| Crystal | Space group | Case | Functional | Mean-field Curie temperature from linear-response theory [K] | Weiss temperature from linear-response exchange parameters [K] | Linear-response magnon bandwidth W [meV] |
|---|---|---|---|---|---|---|
| Fe3Ni | Fm-3m | transition: Curie | r2SCAN linear response | 2301 | 1981 | 792 |